Calculated properties

With HSE06 on r2SCAN geometries, we obtain for an extra In atom in amorphous SiO2 with one OH group to six Si (charge +2, Fermi level at mid-gap, mean over cells' lowest sites) (remark: not checked against measurements; the glass is a bond-switching model) a solution energy referenced to the isolated In atom of 0.29 eV.
With LDA, we obtain for polar orthorhombic HfO2 (space group Pca2_1) with 12.5% of the cations replaced by Lu and 12.5% by Nb (unstressed, one Hf24Lu4Nb4O64 SQS, uniform polarization inversion, polar → tetragonal → reversed polar) (remark: not checked against measurements) an energy barrier to polarisation reversal, ΔE_b of 61.1 meV per formula unit, a relative energy of the reversed state (initial state = 0, dopants not redistributed) of -1.6 meV per formula unit and a half of the polarisation reversal 2P_s along the c-axis of 57.6 μC cm⁻².
With r2SCAN, we obtain for Al on Ru's site in a stack of amorphous HfO2 between Ru(0001) electrodes (in the electrode's outer plane at interface 1, at a site bonded to 1 Hf + 9 Ru, 10.5×10¹³ per cm²) (remark: one site in one model; not checked against measurements) an E_f at the electrode Fermi level, relative to fcc Al and hcp Ru of -1.19 eV.
Calculations on the Al-S pair (Al_Si–S_Si) in diamond cubic Si (Fd-3m, No. 227) (charge 0, spin 1/2, about Cs symmetry, nucleus: S with 2 Si at 2.30 Å and 1 Al at 2.43 Å, part of the defect, 2.76 Å from the atom with the most spin) with r2SCAN on HSE06 geometries yield a ³³S NQCC of 12.4 MHz and a net spin within the atom's Voronoi cell of 0.059 electrons.
With PBEsol on r2SCAN geometries, we obtain for interstitial Ga in amorphous AlN (charge state +2, E_F at midgap, averaged over the lowest-energy site of each cell) (remark: not checked against measurements; a learned potential made the glass; charge or spin leaves the guest in some cells) a solution energy referenced to bulk Ga of 1.94 eV and a solution energy referenced to the isolated Ga atom of -1.13 eV.
With r2SCAN+rVV10, we obtain for the reaction P=O + NH3 → P(NH2)-OH of one molecule with one P=O bond in phosphosilicate glass with one P to eight Si (modelled as Si32P4O74) (at one 1.46 Å bond picked as typical, with the attacked P bonded to O at 1.46, O at 1.55, O at 1.57 and O at 1.57 Å, and the double bond's O to 1 P, in the product) (remark: the glass is a bond-switching model) a distance from the attacked P to the double bond's O of 1.66 Å, a distance from the molecule-derived N to the attacked P site of 1.66 Å, a distance between the N of the molecule and the transferred H of 2.50 Å and a distance from the double bond's O to the transferred H of 0.97 Å.
Calculations on rock salt Al0.67Sc0.33N with Mg on 8.33% of the cation sites and Hf on 8.33% of the cation sites (stress-free, one quasi-random Al24Sc16Hf4Mg4N48 cell) with r2SCAN+rVV10 yield an effective coordination of Al atoms of 5.8, an average bond length l_av of Al of 2.085 Å, an effective coordination of Sc atoms of 5.8, an average bond length l_av of Sc of 2.179 Å, an effective coordination of Mg atoms of 5.9 and an average bond length l_av of Mg of 2.193 Å.
With r2SCAN+rVV10, we obtain for the reaction Si-O + HF → Si-F + H-O of one molecule with one Si-O bond in amorphous Si40O70 cell representing SiOₓ at x = 1.75 (attack on Si bonded to 3 O and 1 Si at one representative 1.63 Å bond, leaving O bonded to 2 Si, 147° bond angle at that O) (remark: this method missed its lab check on reaction energies; the glass is a bond-switching model; the attacked bond doesn't fully break) a Gibbs free energy of reaction at 25 °C with each gas at 1 bar of 1.06 eV, a Gibbs free energy of reaction at 400 °C with each gas at 1 bar of 1.62 eV and a Gibbs free energy of reaction at 900 °C with each gas at 1 bar of 2.36 eV.
With r2SCAN, we obtain for Ti substituting for Ni at the coincidence interface of NiAl(110) with O-terminated α-quartz SiO2(0001) (one solute atom per 1.74 nm², matched at 15:8 surface cells, rotated by 30°, SiO2 strained by 2.9% and 0.8%) (remark: not checked against measurements; an idealized interface, with no sites tried inside the SiO2; the partner has distorted; the conductor would break within itself first; the fracture surfaces are metastable; the bare oxygen-rich face may have a lower form) a free-surface segregation energy from a substitutional site in bulk NiAl (negative if bound), solute on the NiAl fracture surface of -2.86 eV.
Calculations on an O atom (bonded to 1 In, 2 Ga and 1 Zn at 1.94 to 2.19 Å) in amorphous indium gallium zinc oxide with an atomic ratio of In:Ga:Zn = 3:1:2 (defect-free, melt-quenched sample 2) with r2SCAN (remark: such values missed their lab check; a learned potential made the glass) yield a ¹⁷O NMR quadrupolar coupling parameter C_Q of -3.20 MHz and a quadrupolar asymmetry of 0.26.
With ωB97M-V//ωB97X-D3(BJ), we obtain for gaseous PHBr2 (name: dibromophosphine) an IE_v of 9.85 eV.
With r2SCAN, we obtain for interstitial Mg in HfSiO4 (I41/amd) (in the lowest form on its migration path) (remark: not checked against measurements) a lowest principal value of the elastic dipole tensor for q = +2, E_F = E_VBM (positive = expansive) of 6.1 eV, an elastic dipole tensor, middle principal component, q = +2, E_F at VBM, positive if the defect expands the lattice of 10.0 eV and a highest elastic dipole principal value for the defect with charge +2, Fermi level at the top of the valence band (expansion positive) of 18.5 eV.
Calculations on H at the coincidence interface of Al(111) with Al2-terminated α-Al2O3(0001) (one solute atom per 0.83 nm², matched at 3:1 surface cells, rotated by 30°, Al2O3 strained by 2.8% and 2.8%) with r2SCAN (remark: not checked against measurements; an idealized interface, with no sites tried inside the Al2O3; the interface's composition is only metastable; the fracture surfaces are metastable; may not be fully relaxed; the host has moments that may be an artifact; the conductor would break within itself first) yield a bulk-to-free-surface segregation energy of an interstitial solute in aluminum, onto the Al fracture surface (negative ⇒ segregation favoured) of -0.57 eV.
With r2SCAN+rVV10//rev-vdW-DF2, we obtain for dissociation of adsorbed SiF2I2 into SiFI2* and F* on Si-terminated Mo3Si(110) (remark: not checked against measurements) a reaction energy for separately adsorbed reactants and products of -0.27 eV.
Calculations on the reaction O-H* + HfCl4 → O-HfCl3* + HCl at a full inhibitor layer of ethanethiol (bound by EtSH + OH* → C2H5S* + H2O; 3.3 per nm²), less one molecule per cell, on amorphous HfO2 with 6.7 OH per nm² (1.19 nm² cell) with rev-vdW-DF2//r2SCAN+rVV10 (remark: not checked against measurements; one patch of a glass that a learned potential made) yield a ΔE‡ relative to the separated reactants of -0.36 eV, an E_TS − E_IS, with the adsorbed state as initial state (IS) of 1.31 eV, an inhibitor-induced shift in transition-state energy (inhibited minus uninhibited surface, each at its best site) of 0.96 eV and an energy of the separated products relative to the separated reactants of -0.33 eV.
With rev-vdW-DF2//r2SCAN+rVV10, we obtain for RuO4 adsorbed on a full inhibitor layer of benzenethiol (bound by PhSH → C6H5* + S* + ½ H2; 1.9 per nm²) on clean Ru(0001) surface (slab cell with a surface area of 1.57 nm²) (remark: not checked against measurements; the inhibitors move aside, over an unknown barrier) a molecular E_ads, negative for exothermic adsorption of -2.45 eV.
With PBE0-D3(BJ)//ωB97X-D3(BJ), we obtain for the ReO2Cl + Cl channel of gas-phase ReO2Cl2 dissociation (remark: not checked against measurements) a BDE(0 K) of 3.35 eV.
Calculations on aqueous [Ru(C2H3O2)2(H2O)4]⁺ (octahedral, doublet, ligand bound by 2 carboxyl O; ligand, in any protonation state: acetate) with B3LYP-D4/C-PCM with no outer waters yield an O–H bond length for the most positively charged H of 0.973 Å, a zero-point vibrational energy of 537.8 kJ mol⁻¹ and a CN(Ru) of 6.
Calculations on SiCl(CH3)2* on Cu(111) with rev-vdW-DF2 yield a d(Si_ads–Cu_surf), shortest of 2.48 Å, a d(Cl_ads–Cu_surf), shortest of 2.57 Å, a C–Si bond length in the adsorbate of 1.89 Å and a Si–Cl bond length in the adsorbate of 2.19 Å.
With r2SCAN + T-matrix and Boltzmann transport, we obtain for the Na interstitial in zinc-blende GeSi (F-43m, No. 216) (modeled as ordered, charge state q = +1, no phonon scattering by electrons or holes) (remark: this method missed its lab check on dopants that give free carriers; the real, disordered material conducts heat much less well) a critical defect concentration for a 10% drop in κ_L at room temperature of 1.6e+19 cm^-3 and a critical defect concentration for a 50% drop in κ_L at room temperature of 2.8e+20 cm^-3.
Calculations on tetrakis(dimethylamido)molybdenum adsorbed on a full inhibitor layer of acetic acid (bound by AcOH + NH2* → C2H3O2* + NH3; 4.3 per nm²) on a-Si3N4 with 4.3 NH2/nm² and 4.3 NH/nm² (slab cell with a surface area of 1.16 nm²) with r2SCAN+rVV10 (remark: one patch of a glass that a learned potential made; the slab has a lower form) yield a minimum interatomic distance between H of the adsorbed molecule and O of the inhibitor layer of 2.46 Å, a z-position of the precursor Mo relative to the top heavy atom of the undisturbed layer of 2.4 Å and a Bader charge of the adsorbate of 0.02 e.
Calculations on the isolated neutral Cl–Ta diatomic system (lowest-lying state found, unrestricted orbitals) with scalar-relativistic r2SCAN yield a total spin squared ⟨S²⟩ at an interatomic distance of 1.3 Å of 1.01, a total spin squared ⟨S²⟩ at an interatomic distance of 1.4 Å of 1.01, a total spin squared ⟨S²⟩ at an interatomic distance of 1.5 Å of 1.01, a total spin squared ⟨S²⟩ at an interatomic distance of 1.6 Å of 1.01, a total spin squared ⟨S²⟩ at an interatomic distance of 1.8 Å of 1.01 and a total spin squared ⟨S²⟩ at an interatomic distance of 2 Å of 6.01.
With r2SCAN, we obtain for an O atom (bonded to 3 Ga; 2.58 Å from the defect) at an O vacancy holding one H (charge -1; as H on metal; the missing O was bonded to 3 Ga; nearest metals Ga at 1.8 Å, Ga at 1.9 Å, Ga at 2.2 Å, Ga at 3.3 Å and Ga at 3.9 Å) in amorphous In-Ga oxide (In:Ga = 1:5) (remark: not checked against measurements; a learned potential made the glass; metals trap two of the electrons, and in HSE06 such forms are almost never as stable as charge +1; without the cell's charged background, about 0.2 eV higher per unit of positive charge; with the core hole its sign may differ) an O 1s binding energy shift in the initial-state approximation, relative to the O mean in the pristine film of 0.90 eV and an O 1s BE shift (initial state only, same atom, defective minus pristine) of 0.14 eV.
Calculations on the B interstitial in molybdenite (MoS2) (P6_3/mmc, No. 194) with HSE06 (remark: a lower state may be missing; a charge may not be stable; a further charge may be stable; this method missed its lab check) yield a q_max (stable charge states) of 3 e.